DFT results

Formula  Symmetry  Functional  Remark  Magnetic moment [Bohr magnetons per atom]
Y₄InN₃  Cmcm  r²SCAN  the magnetic order is undecided  0.07